DFT results

[RPBE on r²SCAN+rVV10 geometries] a shorted capacitor of polar (Pca21) Hf0.5Zr0.5O2 (111) between Rh(111) electrodes, 6 cation planes thick, ordered alloy, fcc Rh strained to fit the film, abrupt single-domain model, polarization counted from cubic fluorite, with 1/2 F added for each outermost cation at its top interface, polarized toward the top interface (remark: not checked against measurements; the film became distorted at an interface; includes any change in the interface's reconstruction): energy change from the stoichiometric interface (relative to F2 at 0 K, uncorrected) = -2.66 eV per F added
[PBEsol on r²SCAN+rVV10 geometries] short-circuited Mo(110)/ZrO2(001)/Mo(110) capacitor with a polar Pca2_1 film, 8 cation planes thick, bcc Mo strained to fit the film, abrupt single-domain model, polarization counted from cubic fluorite, with 1/2 F added for each outermost cation at its top interface, polarized toward the top interface (remark: not checked against measurements; includes any change in the interface's reconstruction): energy change from the stoichiometric interface (relative to F2 at 0 K, uncorrected) = -3.94 eV per F added